First-principles data

crystal & space group & case & method & remark & result \\
\hline
NaLiTa2O6 & Cmmm & - & r2SCAN & - & mean atomic volume 11.6 Å³/atom \\
In2GaAlO6 & P-6m2 & -1.5% biaxial strain in the (0001) plane & PBEsol & - & calculated lowest direct bandgap 1.981 eV \\
Al$_{3}$PAsBi & No. 44 & - & TPSS & doubtful: it includes the strain energy of another functional's geometry & ΔE$_{f}$ -0.25 eV/atom \\
ordered Zr$_{0.5}$Ti$_{0.5}$H$_{2}$ & No. 12 & under biaxial strain of -3% in the (001) plane & PBE & - & mean atomic volume 8.1 Å³/atom \\